Crystal; Symmetry; System; Functional; Shortest Au–O separation, defect charge +5 [Å]; Shortest Au–O separation, defect charge +4 [Å]; Shortest Au–O separation, defect charge +3 [Å]; Shortest Au–O separation, defect charge +2 [Å]; Shortest Au–O separation, defect charge +1 [Å]
rutile GeO2; P42/mnm; interstitial Au; DFT-r2SCAN; 1.91; 1.91; 1.89; 1.94; 2.02